Formula & Space group & Method & Remark & Computed bandgap energy [eV] \\
\hline
CsPmTe2 & R-3m, rhombohedral & DFT-HSE06 & 4f levels left out & 1.88 \\
Ga3Sb2As & Cmc21 & r2SCAN+rVV10 & - & 0.60 \\